Calculated properties

At the r²SCAN level, Ra<sub>2</sub>H<sub>3</sub>Cl in P-3m1, no. 164 shows a first-neighbor distance r(Ra–H) of 2.67 Å, a H–H nearest-neighbor distance of 2.90 Å and a first-neighbor distance r(Ra–Cl) of 3.44 Å.

According to r²SCAN, YHfCoAs<sub>2</sub> in P6<sub>3</sub>mc, no. 186 has an E(VB) − E(VB−1) of 0.23 eV.

According to r2SCAN + spin-orbit coupling, Ra(OH)2·H2O in P21/m has a r2SCAN+SOC band gap of 4.51 eV.

According to r2SCAN+U, MgCr<sub>3</sub>O<sub>9</sub> in Cc, no. 9 has a calculated smallest direct band-gap energy E<sub>g</sub>,dir of 0.91 eV.

According to r²SCAN, Sc<sub>3</sub>ZnC<sub>2</sub> in P6<sub>3</sub>/mmc, no. 194 has a worst-axis resistivity scaling figure of merit ρ<sub>0</sub> × λ of 43.9 ×10⁻¹⁶ Ω m² and a degree of spin polarization of the current of -6 %.

At the r²SCAN level, Nb<sub>5</sub>W<sub>3</sub> in P4/mmm, no. 123 shows an unscreened Drude ħω_p of 7.19 eV, a minimum unscreened ħω_p over polarizations of 6.00 eV, a lowest volume plasmon energy E<sub>p</sub> of 14.17 eV, a −ε<sub>1</sub>/ε<sub>2</sub> at 633 nm of 0.09, a percentage of solar radiation absorbed by an opaque slab of 33 % and a VLT (10 nm film) of 18 %.

At the r²SCAN level, BaPd<sub>4</sub>Al<sub>8</sub> in I4/mmm, no. 139 shows a σ<sub>abs</sub>/V for a small spherical nanoparticle in water at λ = 400–700 nm of 15 μm²/μm³ and a σ<sub>abs</sub>/V for a small spherical nanoparticle in water at λ = 700–1350 nm of 5.0 μm²/μm³.

According to r2SCAN+rVV10 shifted to the HSE06 gap, BaBi2US6 in No. 148 has a n<sub>⊥c</sub> (λ = 589 nm) of 2.52 and a c-axis refractive index at 589 nm of 2.58.

According to r2SCAN+U, MgFe<sub>3</sub>(P<sub>2</sub>O<sub>7</sub>)<sub>2</sub> in P2<sub>1</sub>/c, no. 14 has a valence band edge splitting ΔE<sub>v</sub> between spin channels of 0.80 eV and an opposite-spin conduction band edge above the CBM of 0.47 eV.

At the r²SCAN level, HfGaSi in Cmcm shows an unscreened Drude ħω_p of 5.14 eV, a minimum unscreened ħω_p over polarizations of 4.21 eV, a lowest volume plasmon energy E<sub>p</sub> of 17.60 eV, a percentage of solar radiation absorbed by an opaque slab of 45 %, a VLT (10 nm film) of 22 % and a hyperbolic spectral bandwidth Δ(ħω) of 0.00 eV.

At the r2SCAN+rVV10 level, Zr<sub>2</sub>TiTe<sub>6</sub> in C2/m, no. 12 shows a worst-axis resistivity scaling figure of merit ρ<sub>0</sub> × λ of 93.9 ×10⁻¹⁶ Ω m².

According to r²SCAN, Cu<sub>3</sub>Co<sub>3</sub>Te<sub>8</sub> in R-3m, no. 166 has an imaginary part of the interband dielectric function at 3 eV of 9.6 and an imaginary part of the interband dielectric function at 5 eV of 8.0.

At the HSE level, FrOsCl<sub>6</sub> in C2/c, no. 15 shows a calculated smallest direct band-gap energy E<sub>g</sub>,dir of 2.30 eV.

According to r²SCAN, MoNi<sub>2</sub>Rh in Pmm2, no. 25 has a principal component of the electric field gradient at the rhodium site of -2.41 ×10²¹ V/m² and an EFG asymmetry (Rh) of 0.58.

According to r2SCAN+U, SrUMoO<sub>6</sub> in C2/c, no. 15 has a distance to the convex hull of 133 meV per atom and a ρ<sub>calc</sub> of 6.18 g cm⁻³.

According to r2SCAN+rVV10, SrAu<sub>2</sub>SiS<sub>4</sub> in I222, no. 23 has an elastic stiffness C44 of 5.7 GPa, an elastic stiffness C55 of 15.1 GPa and an elastic stiffness C66 of 10.1 GPa.